First-principles data

Calculations on AlNi2Mg in #123 (+1.5% uniaxial strain along [110]) with mBEEF yield an electronic DOS in a window of about ±0.2 eV centered on the Fermi energy of 0.523 states/eV per atom, an average vF of 5.050 10⁵ m/s, a strain energy of 1.834 meV/atom and a uniaxial normal stress (compression negative) of 3.144 GPa. With r²SCAN, we obtain for D022 niobium trialuminide (-1.6% biaxial strain in the (110) plane) an electronic DOS in a window of about ±0.2 eV centered on the Fermi energy of 0.142 states/eV per atom, a strain energy of 9.191 meV/atom and a mean biaxial stress (tension positive) of -6.056 GPa. With LDA, we obtain for Mo3Nb2 in #139 an electronic DOS in a window of about ±0.2 eV centered on the Fermi energy of 0.549 states/eV per atom. Calculations on Rh3Nb2Ta in #123 with LDA yield an electronic DOS in a window of about ±0.2 eV centered on the Fermi energy of 0.810 states/eV per atom. Calculations on rock-salt GaTe in Fm-3m (+6.75% shear strain between [001] and [110]) with LDA yield an electronic DOS in a window of about ±0.2 eV centered on the Fermi energy of 0.388 states/eV per atom, an average vF of 11.40 10⁵ m/s and a τ of 1.604 GPa. With HSE, we obtain for AlCo7 in #225 an electronic DOS in a window of about ±0.2 eV centered on the Fermi energy of 0.351 states/eV per atom, a spin polarization near EF of -33.63 % and a largest single-site spin moment (m_max) of 1.768 μB. With HSE, we obtain for Hf3N in P6322 an electronic DOS in a window of about ±0.2 eV centered on the Fermi energy of 0.181 states/eV per atom, an arithmetic mean of the Voigt and Reuss shear moduli of 90.45 GPa, a Young's modulus E in the Hill approximation of 229.3 GPa, a C11 of 279.7 GPa, a C12 of 115.8 GPa and a C13 of 91.06 GPa. With HSE, we obtain for manganese aluminum (MnAl) in #221 (+1.6% biaxial strain in the (110) plane) an electronic DOS in a window of about ±0.2 eV centered on the Fermi energy of 0.317 states/eV per atom, a spin polarization near EF of -57.17 %, a largest single-site spin moment (m_max) of 3.933 μB, a strain energy of 5.900 meV/atom and a mean biaxial stress (tension positive) of 3.838 GPa. In the lab, unstrained MnAl (τ, P4/mmm) shows an ordered moment of 1.94 μB (for Mn). With PBEsol+SOC, we obtain for CaTiNi2 in P4/mmm an electronic DOS in a window of about ±0.2 eV centered on the Fermi energy of 0.713 states/eV per atom. Calculations on GaCuTa4 in #97 with TPSS yield an electronic DOS in a window of about ±0.2 eV centered on the Fermi energy of 0.667 states/eV per atom. With LDA, we obtain for BiSnIn in #216 an electronic DOS in a window of about ±0.2 eV centered on the Fermi energy of 0.659 states/eV per atom and an average vF of 8.906 10⁵ m/s. Calculations on Cu2CdBaP2 in #164 with LDA yield an electronic DOS in a window of about ±0.2 eV centered on the Fermi energy of 0.089 states/eV per atom. With SOGGA11, we obtain for Cu2Hf3 in #139 (at 4 GPa) an electronic DOS in a window of about ±0.2 eV centered on the Fermi energy of 0.787 states/eV per atom. With v2-sregTM, we obtain for Zr3S4Te2 in #164 an electronic DOS in a window of about ±0.2 eV centered on the Fermi energy of 0.242 states/eV per atom. Calculations on Ag5Ba in #191 with OFR2 yield an electronic DOS in a window of about ±0.2 eV centered on the Fermi energy of 0.503 states/eV per atom. With WC, we obtain for In2AsN in #123 (at 2 GPa) an electronic DOS in a window of about ±0.2 eV centered on the Fermi energy of 0.450 states/eV per atom and an average vF of 5.429 10⁵ m/s.